First-principles data

Within DFT (LDA), Pt substituting for Cu (PtCu) in MgHfCu4 in F-43m (1 in 16) is found to have a density of states within about 0.4 eV of the Fermi level of 0.466 states/eV per atom.
S substituting for Te (STe) in Cd2HgSe2Te in Imm2 (1 in 5) was studied in BEEF-vdW (remark: doubtful: it includes the strain energy of another functional's geometry), where its substitution energy equals -0.29 eV.